First-principles data

- HfO2 (Pca21), In on Hf's site, charge -2, spin 1/2, about C1 symmetry, nucleus: O with 3 Hf at 2.09 to 2.20 Å and 1 In at 2.41 Å, 2.41 Å from the atom with the most spin: r2SCAN on HSE06 geometries (remark: this charge is never the stable one; the electron may be partly the host's own; in a test radical the isotropic part was over 25% off the all-electron value) isotropic ¹⁷O hyperfine coupling a -39.2 MHz, axial ¹⁷O hyperfine coupling b (A∥ = a + 2b) -2.69 MHz